Computed values

At the hybrid DFT (HSE06) level, HfCa₂O₄ (I4/mmm, no. 139) shows a calculated direct gap Eg,dir of 5.465 eV.

At the DD-RSH-CAM level, LiCaP (P6₃/mmc, no. 194) shows a calculated direct gap Eg,dir of 2.435 eV.

According to DFT (r2SCAN), ordered Mg₀.₅Cd₀.₅O (P4/nmm, no. 129) has a calculated direct gap Eg,dir of 2.149 eV.

According to DFT (r2SCAN), platinum pernitride (Pa3̄, no. 205) (-0.8% equibiaxial strain in (001)) has a calculated direct gap Eg,dir of 1.981 eV.

According to BEEF-vdW, M'-type lutetium tantalate has a calculated direct gap Eg,dir of 4.488 eV.

At the hybrid DFT (HSE06) level, AuCa₂P (R3m, no. 160) shows a calculated direct gap Eg,dir of 1.169 eV, a directional harmonic mean hole mass ⟨1/mh*⟩⁻¹ of 0.691 m₀, a Hill shear modulus of 18.04 GPa, a Young's modulus (Voigt–Reuss–Hill average) of 46.56 GPa, an elastic stiffness coefficient c11 of 70.00 GPa and an elastic stiffness coefficient c12 of 27.52 GPa.

According to DFT-LDA, NiYSb (F4̄3m, no. 216) (biaxially strained by +1.6% in the (001) plane, cell otherwise fixed) has a calculated direct gap Eg,dir of 1.228 eV.

According to hybrid DFT (HSE06), BiSrPbSbO₆ (F4̄3m, no. 216) has a calculated direct gap Eg,dir of 2.477 eV and a directional harmonic mean hole mass ⟨1/mh*⟩⁻¹ of 0.584 m₀.

At the hybrid DFT (HSE06) level, scheelite-type LuVO4 (I41/a) (-1.2% biaxial strain in the (110) plane) shows a calculated direct gap Eg,dir of 4.060 eV. Experiment gives unstrained LuVO4 (I41/amd) a band gap of 3.8 eV (single crystal).

At the DFT (PBEsol) level, PbSrCu₂Lu₂S₆ (Amm2, no. 38) (+1.5% uniaxial deformation along [100]) shows a calculated direct gap Eg,dir of 1.499 eV.

According to hybrid DFT (HSE06), La₄N₂O₃ (C2/m, no. 12) has a calculated direct gap Eg,dir of 2.854 eV.

According to mBJ, IrAsTe (Pca2₁, no. 29) (-2.25% uniaxial deformation along [010]) has a calculated direct gap Eg,dir of 1.487 eV.

At the evGW0@r²SCAN level, Hg₂Cu₂Ca₃P₄ (P3̄m1, no. 164) (remark: doubtful) shows a calculated direct gap Eg,dir of 0.667 eV.

According to hybrid DFT (HSE06), LiSr2AgP2 (P-6m2) has a calculated direct gap Eg,dir of 1.567 eV.

According to M06-HF, C₁₈H₄I₄N₄S₄ (P1̄, no. 2) (at 4 GPa) has a calculated direct gap Eg,dir of 6.815 eV.

At the DFT-LDA level, a sheet of ordered TiS₀.₅Se₁.₅ (cell parameters taken from Sn₂SSe₃) (remark: doubtful: the cells may differ in a second way, such as a distortion that only some of them made, so their differences needn't come from the stated change) shows a calculated direct gap Eg,dir of 0.376 eV.

At the r²SCAN0 level, C₉H₆FeO₈ (P1̄, no. 2) shows a calculated direct gap Eg,dir of 4.680 eV.

According to r²SCAN+D3(BJ), Ge₂S₃H₂ (R3̄, no. 148) (-0.75% equibiaxial strain in (0001)) has a calculated direct gap Eg,dir of 2.809 eV.

According to PBE0, InIrS₄ (P2/m, no. 10) (cell parameters taken from IrAuS₄) has a calculated direct gap Eg,dir of 2.225 eV.

According to DFT (PBEsol), Bi2O2Se (I4/mmm) (+1.5% uniaxial strain along [100]) has a calculated direct gap Eg,dir of 1.267 eV.

According to rev-vdW-DF2, CF₅NS₂ (P1̄, no. 2) (at 6 GPa) has a calculated direct gap Eg,dir of 2.690 eV.

According to GW (G0W0 from HSE06), MoBaS₄ (I4₁/a, no. 88) has a calculated direct gap Eg,dir of 2.728 eV.

At the TASK level, Ca₄GeTe₂S₃ (C2, no. 5) (-1.6% uniaxial deformation along [100]) shows a calculated direct gap Eg,dir of 2.891 eV.

At the N12-SX level, ordered Cd₀.₁₂₅Hg₀.₃₇₅Mg₀.₅S₀.₂₅Se₀.₇₅ (Cm, no. 8) (-2% uniaxial deformation along [010]) shows a calculated direct gap Eg,dir of 1.140 eV.

At the MS0 level, Ca₄H₆BrCl (C2/m, no. 12) (-1.5% uniaxial deformation along [010]) shows a calculated direct gap Eg,dir of 2.742 eV.

According to HSE06@PBE, a sheet of Sb2S3 (-0.8% uniaxial strain along a shortest lattice vector) has a calculated direct gap Eg,dir of 2.243 eV.

According to DFT (r2SCAN), NaRb₂SbO₄ (I4̄, no. 82) has a calculated direct gap Eg,dir of 3.477 eV.

According to r²SCAN0, stannite SnCdCu₂Te₄ (+1.5% uniaxial deformation along [100]) has a calculated direct gap Eg,dir of 1.389 eV.

According to B3LYP, Cd₃SbI₃ (Pm, no. 6) has a calculated direct gap Eg,dir of 1.913 eV.

According to TPSS, BiHgBaCs (F4̄3m, no. 216) (cell parameters taken from RbBaHgBi) has a calculated direct gap Eg,dir of 0.976 eV.

At the GW (G0W0 from r²SCAN) level, C₂₀H₁₇ClN₂O₄ (P1, no. 1) (at 8 GPa) shows a calculated direct gap Eg,dir of 4.951 eV.

At the hybrid DFT (HSE06) level, Rb₂GeSe₂O₈ (R3̄m, no. 166) shows a calculated direct gap Eg,dir of 4.993 eV, a Hill shear modulus of 20.06 GPa, a Young's modulus (Voigt–Reuss–Hill average) of 51.85 GPa, an elastic stiffness coefficient c11 of 72.79 GPa, an elastic stiffness coefficient c12 of 30.08 GPa and an elastic stiffness coefficient c13 of 23.50 GPa.